DFT results

* an O vacancy near the interface of amorphous Al2O3 on monolayer MoS2, 3.8 Å into the amorphous Al2O3 from interface 2, at a site bonded to 3 Al, Fermi level at the VBM of monolayer MoS2, against O2 molecules: HSE06+D3(BJ) (remark: one site in one model; not converged with the cell's size; not checked against measurements) defect formation energy in charge state +1 4.19 eV
* Si monovacancy near the interface between Al2O3 and Si(001), 1.8 Å into the Si from interface 2, the lower (001) face of Si against Al2O3, at a site bonded to 4 Si, Fermi level at the VBM of Si, against Si: HSE06 (remark: one site in one model; includes a wider rearrangement of the stack; not checked against measurements) defect formation energy in charge state +1 2.55 eV
* SiH2C(CH3)(NCH3)2–NiSi(010) adsorption system (nickel/silicon surface termination, Miller indices in the b < a < c setting): rev-vdW-DF2 (remark: this method missed its lab check) E_f (vs. CH4(g), NH3(g), SiH4(g), H2(g)) 1.92 eV
* adsorbed CHCHCCHC on the Mo–Si-terminated t-MoSi2(110) surface (t = tetragonal): rev-vdW-DF2 (remark: this method missed its lab check) formation energy with CH4(g) and H2(g) as reference states 5.32 eV
* SiH2I adsorbed on the I-precovered Si-terminated C54-TiSi2(111) surface (5.9 I/nm²), in-plane cell area 1.36 nm²: RPBE//rev-vdW-DF2 (remark: the same calculation in rev-vdW-DF2 missed its lab check on clean surfaces; the layer has a lower arrangement that the search missed) formation energy E_f with respect to gaseous SiH4, HI and H2 0.24 eV, coverage-induced change in adsorption energy from the clean surface (positive if weaker) 1.03 eV
* oxygen interstitial defect in a-In-Zn-O, In/Zn = 5/1, where the defect of charge 0 is a peroxide species, first O coordinated to Zn at 1.95 Å and In at 2.36 Å, second to Zn at 2.12 Å and In at 2.15 Å, E_F at the bottom of the conduction band, with respect to 1/2 O2: HSE06 (remark: a learned potential made the glass; not checked against measurements, and a related check on crystals missed; one site in one model; includes a lasting rearrangement of the glass) formation energy in charge state -2 -0.40 eV
* N replacing O near the interface of an amorphous SiO2 layer on amorphous InGaZnO4, 6.5 Å into the amorphous InGaZnO4 from interface 1, at a site bonded to 1 Ga + 1 In + 1 Zn, Fermi level at the VBM of amorphous InGaZnO4, against N2 molecules and O2 molecules: HISS (remark: one site in one model; includes a wider rearrangement of the stack; not converged with the cell's size; an unsure charge correction; not checked against measurements) defect formation energy in charge state +4 -7.03 eV, defect formation energy in charge state +3 -3.58 eV
* Si-terminated HfSi(210) slab with SiBr2Cl adsorbed (bulk axes b < c < a): optB88-vdW//rev-vdW-DF2 (remark: the same calculation in rev-vdW-DF2 missed its lab check; some starts fell apart, so it may be short-lived) E_f (vs. HCl(g), SiH4(g), HBr(g), H2(g)) -4.60 eV
* CH3CHOH on C6H6-precovered Mo(110) (1.7 C6H6/nm²), in-plane cell area 1.75 nm²: r2SCAN+rVV10//rev-vdW-DF2 (remark: the same calculation in rev-vdW-DF2 missed its lab check on clean surfaces) formation energy E_f with respect to gaseous CH4, H2O and H2 1.32 eV
* interstitial H in amorphous In-Si-Zn oxide (In:Si:Zn = 3:1:2), mean over sites, Fermi level at the conduction band minimum, against ½H2: HSE06 (relaxed in HSE06) (remark: a learned potential made the glass; not checked against measurements; some of its traps are shallow in r2SCAN, and may ionise in a larger cell) formation energy in charge state -1 0.38 eV
* Si replacing Al near the interface of an amorphous Al2O3 layer on amorphous InGaZn4O7, 0.5 Å into the amorphous Al2O3 from interface 1, at a site bonded to 5 O, Fermi level at the VBM of amorphous InGaZn4O7, against Si and fcc Al: HSE06 (remark: one site in one model; a hybrid's energy for a metal is a doubtful reference; not checked against measurements) defect formation energy in charge state +1 -1.43 eV
* Al/Ru-terminated RuAl(110) with adsorbed CH3C(CH2)C(CH3)CH3: RPBE//rev-vdW-DF2 (remark: the same calculation in rev-vdW-DF2 missed its lab check) formation energy with CH4(g) and H2(g) as reference states 5.64 eV
* CHC(O)CHC(CH)O on the (100) surface of iridium: r2SCAN+rVV10//rev-vdW-DF2 (remark: the same calculation in rev-vdW-DF2 missed its lab check) formation energy E_f with respect to gaseous CH4, H2O and H2 5.37 eV
* near-interfacial H_i defect in an a-HfO2/a-SiO2 stack, 0.8 Å from interface 1 in a-HfO2, bonded to 1 O for q = +1 and to 2 Hf for q = -1, E_F at the VBM of a-HfO2, relative to H2 molecules: HISS (remark: one site in one model; the H stays a proton, with its electrons on the stack's own atoms; not checked against measurements) defect formation energy in charge state 0 1.93 eV
* hydrogen interstitial defect in a-In-Ti-O, In/Ti = 5/1, averaged over sites, E_F = CBM, ½H2 reference: DD-PBE0 (remark: a learned potential made the glass; not checked against measurements; single trapped electrons weren't searched, and may be lower in hybrids) formation energy in charge state +1 -0.44 eV, E_f (q = -1, hydride only at q = -1) 0.81 eV
* Sn replacing Ga near the interface of an amorphous Al2O3 layer on amorphous InGa3Zn2O8, 0.7 Å into the amorphous InGa3Zn2O8 from interface 1, at a site bonded to 4 O, Fermi level at the VBM of amorphous InGa3Zn2O8, against grey Sn and α-Ga: HISS (remark: one site in one model; includes a wider rearrangement of the stack; not converged with the cell's size; a hybrid's energy for a metal is a doubtful reference; not checked against measurements) defect formation energy in charge state -1 5.17 eV